Computed values

According to HISS, orthorhombic PbKF2Br(100) surface (Cmcm, orthorhombic) (5.9 Å film) has an ionisation energy of 7.68 eV.

At the r²SCAN level, the (110) surface of HfTiGe4 (C2/m) (11.8 Å film) shows a theoretical band gap Eg of 0.00 eV.